Computed values

Task: estimate the r2SCAN result for Ba3SrZn8 in P3m1.
Answer: states at the Fermi level per eV per atom of its element (Ba 5d) 0.90, states at the Fermi level per eV per atom of its element (Sr 4d) 0.75 and states at the Fermi level per eV per atom of its element (Zn 3d) 0.007